Simulation summary

orthorhombic titanium disilicide (TiSi$_{2}$) (Cmcm), osmium-for-titanium substitution, chemical potentials bounded by the elemental phases or spontaneous vacancy formation, competing compounds not considered / PBEsol on r2SCAN geometries (remark: not checked against measurements) / defect formation energy of dissolved Os, Ti-rich chemical potentials, bulk Os reference: 2.86 eV / defect formation energy of dissolved Os, Si-rich chemical potentials, bulk Os reference: 0.85 eV
extra cesium atom in porous organosilicate glass (SiCOH) with a 2:3 methyl-to-Si ratio, q = +1, E$_{F}$ = E$_{g}$/2 above the VBM, average of the lowest-energy sites of all cells / DD-PBE0 on r2SCAN geometries (remark: not checked against measurements; the glass is a bond-switching model) / E$_{sol}$ vs. isolated Cs atom: -3.44 eV
orthorhombic titanium monosilicide (TiSi) (Pnma), yttrium-for-titanium substitution / RPBE on r2SCAN geometries (remark: not checked against measurements) / solution energy of Y relative to bulk Y and bulk Ti: 1.03 eV
orthorhombic molybdenum mononitride (MoN) (Pnma), V_Mo–Cl complex, Cl at Mo vacancy, 5 Mo and 6 N neighbours, host N displaced off lattice sites, vacancy formation included, Cl$_{2}$ gas and elemental Mo references / r2SCAN+rVV10 on rescaled r2SCAN geometries (remark: not checked against measurements; the defect's cell may have distorted, which slightly raises its energy) / heat of solution without zero-point correction: 4.69 eV / ΔE$_{sol}$ (with r2SCAN ZPE correction): 4.73 eV
hexagonal rhenium (Re) (P6$_{3}$/mmc), substitutional platinum atom / optB86b-vdW on r2SCAN geometries (remark: not checked against measurements) / heat of solution of Pt from bulk platinum: -0.64 eV
orthorhombic iridium monosilicide (IrSi) (Pnma), sodium-for-iridium substitution / DFT-r2SCAN (remark: not checked against measurements) / solution energy of Na relative to bulk Na and bulk Ir: 2.32 eV
Re atom inserted into amorphous MoN, initially placed in the largest voids and relaxed, averaged over sites / RPBE on r2SCAN geometries (remark: not checked against measurements; a learned potential made the glass; the glass settled further at some sites) / heat of solution relative to bulk Re: 1.22 eV
Ti2CN (I41/amd), Ge on N's site, an ordered alloy / RPBE on r2SCAN geometries (remark: not checked against measurements) / heat of solution of germanium (references: bulk Ge, N$_{2}$): 5.70 eV
Ag atom inserted into amorphous Al$_{2}$O$_{3}$, charge state q = 0, lowest-energy site per supercell, averaged over supercells / DFT-r2SCAN (remark: not checked against measurements; a learned potential made the glass; the glass settled further in some cells) / heat of solution relative to bulk Ag: 2.68 eV / E$_{sol}$ vs. isolated Ag atom: -0.19 eV
tetragonal TiAlN$_{2}$ (I4$_{1}$/amd), interstitial gallium, alloy with ordered site occupancies / RPBE on r2SCAN geometries (remark: not checked against measurements; a lower, disordered structure isn't counted) / heat of solution of Ga from bulk gallium: 10.37 eV
cubic RuTi (Pm$\bar{3}$m), antimony-for-ruthenium substitution / RPBE on r2SCAN geometries (remark: not checked against measurements) / solution energy of Sb relative to bulk Sb and bulk Ru: 2.22 eV
cubic trinickel silicide (Ni$_{3}$Si) (Pm$\bar{3}$m), ruthenium-for-silicon substitution, chemical potentials bounded by the elemental phases or spontaneous vacancy formation, competing compounds not considered / RPBE on r2SCAN geometries (remark: not checked against measurements) / defect formation energy of dissolved Ru, Ni-rich chemical potentials, bulk Ru reference: 1.28 eV / defect formation energy of dissolved Ru, Si-rich chemical potentials, bulk Ru reference: 2.99 eV
P atom inserted into amorphous Ni$_{50}$Zr$_{50}$, initially placed in the largest voids and relaxed, averaged over sites / RPBE on r2SCAN geometries (remark: not checked against measurements; a learned potential made the glass) / heat of solution relative to bulk P: -2.12 eV / insertion energy at the transition state of the easiest hop, with respect to bulk P: -1.29 eV